Crystal  Symmetry  Case  Theory  Remark  Conduction band minimum below the vacuum level [eV]
Bi₅Sb₇  -  (010)-oriented film, approximately 13 Å in thickness, {11-20}-oriented in the parent hexagonal frame, phosphorus in place of the outermost antimony  GGA-PBEsol  -  4.4
YScN₂  I4₁/amd, #141  (001) slab, 7.0 Å thick  TASK  -  1.7
CdGeBr₄  C2/m, #12  two-dimensional structure, number of layers: 1  r2SCAN+rVV10  -  3.5
Ca₂MgWN₄  Pmn2₁, #31  (110) slab, 9.5 Å thick  GGA-PBEsol  -  1.5
RbScTe2  R-3m  (11-20) surface, 8.5 Å film  LDA  -  3.1
cadmium bromide  P6₃mc, #186  two-dimensional structure, 2 ML  mTASK  -  2.6
ScIn2N3  Immm  (010) surface, 11.6 Å film  SCAN+rVV10  -  3.3
strontium iodide  R3̄m, #166  two-dimensional structure, 3 ML  LDA  -  3.2
BaScAgS₂Se  Cmcm, #63  (110) slab, 11.5 Å thick  HSE  -  2.6
Pd2Se3  Cmcm  sheet, 1 layer  TASK  -  4.1
Tl₂HgBr₄  C2/m, #12  (110) slab, 8.4 Å thick  HSEsol  -  3.2
Ga₂Al₂N₃P  R3m, #160  (112̄0) slab, 4.9 Å thick  HSE  -  3.6
Ca₃Cu₂O₅  Immm, #71  (010) slab, 3.8 Å thick  r2SCAN+D4  -  4.1
YScCS  P6₃mc, #186  (112̄0) slab, 8.9 Å thick  optPBE-vdW  -  3.7
strontium sulfide  -  (001)-oriented film, approximately 15 Å thick, with Cd on the outermost Sr sites  LAK  -  5.2
MgCd₄O₅  I4/mmm, #139  (110) slab, 6.9 Å thick  r²SCAN  -  4.2
CsSrBiBr₆  P312, #149  (112̄0) slab, 11.5 Å thick  GGA-PBEsol  -  3.8
Ga₃Al₂P₅  C2, #5  (100) slab, 8.6 Å thick  r2SCAN+D3(BJ)  -  3.5
Pt₄S₅Te₃  Pm, #6  two-dimensional structure, number of layers: 1  LDA  doubtful  4.6
Ge₂SnF₈  -  neutral F vacancy (VF) (site 1 of 3) in a sheet, simulation box of 33 atoms  GGA-PBEsol  doubtful  5.2
SrCa₄O₅  C2/m, #12  (010) slab, 5.1 Å thick  HLE16  -  1.6
SrCa₃Ge₂  Pmc2₁, #26  (010) slab, 9.0 Å thick  r²SCAN  -  2.1
Mg2SeTe  P3m1  (11-20) surface, 11.0 Å film  r²SCAN  -  3.0
Nb₃TeI₇  P3m1, #156  two-dimensional structure, 3 ML  r2SCAN+D3(BJ)  doubtful  4.1